First-principles data

Q: What does r²SCAN give for an In atom (neighbours O at 2.12, 2.17, 2.17, 2.21 and 2.36 Å; H at 1.92 Å; nearest metal In at 3.14 Å; 1.92 Å from the defect) at an O vacancy holding one H (charge +1; as H on metal; the missing O was bonded to 3 In and 1 Zn; nearest metals In at 2.1 Å, In at 2.2 Å, Zn at 2.6 Å, In at 2.7 Å and Zn at 2.9 Å) in amorphous In-Ga-Zn oxide (In:Ga:Zn = 3:1:1) (remark: not checked against measurements; a learned potential made the glass; without the cell's charged background, about 0.2 eV higher per unit of positive charge; with the core hole its sign may differ)?
A: The In 1s XPS binding energy shift (initial-state approximation) referenced to the mean of all In sites in the defect-free film is 0.20 eV and the In 1s binding energy shift in the initial-state approximation, relative to the same atom without the defect is 0.30 eV.